{"compound": "rock salt SnTe(001) slab", "system": "15.7 Å film", "method": "WC", "remark": "doubtful: it includes the strain energy of another functional's geometry", "E_surf [J/m2]": 0.27}
{"compound": "fcc Ag(001) slab", "system": "6.2 Å film", "method": "SCC-DFTB (tight binding)", "E_surf [J/m2]": 1.25, "observed": "Ag (Fm-3m): mean surface energy = 1.13 J/m² (solid-vapor interface)"}
{"compound": "Zn2AsI(11-20) slab", "space_group": "P3m1, No. 156", "system": "6.2 Å film", "method": "PET-MAD-S 1.6 (machine-learned potential)", "E_surf [J/m2]": 0.32}
{"compound": "Mg2ZnO3(010) slab", "space_group": "Immm, No. 71", "system": "8.6 Å film", "method": "MACE-MPA-0 (machine-learned potential)", "E_surf [J/m2]": 0.73}
{"compound": "CoPd3Ni2(100) slab", "space_group": "C2/m, No. 12", "system": "19.2 Å film", "method": "PET-OMat-S (machine-learned potential)", "E_surf [J/m2]": 1.38}
{"compound": "rock salt HfN(001) slab", "space_group": "Fm-3m, No. 225", "system": "11.2 Å film", "method": "GGA-PBEsol", "E_surf [J/m2]": 1.72}
{"compound": "Ga3PAsSb", "space_group": "P3m1", "system": "(11-20) surface, 8.2 Å film", "method": "PET-MAD-S 1.6+D3(BJ) (machine-learned potential)", "E_surf [J/m2]": 0.73}
{"compound": "reidite (ZrSiO4)", "system": "(001)-oriented surface, 10.5 Å film", "method": "GGA-PBE", "remark": "doubtful: it includes the strain energy of another functional's geometry", "E_surf [J/m2]": 0.85}